DFT results

rhombohedral BaTeO3 (barium tellurite) (R3m, no. 160) / r2SCAN, averaged at 300 K / direction-averaged hole mass 1.21 mₑ
orthorhombic ScTeBr (Pmmn, no. 59) / r2SCAN+rVV10, averaged at 300 K / direction-averaged hole mass 0.40 mₑ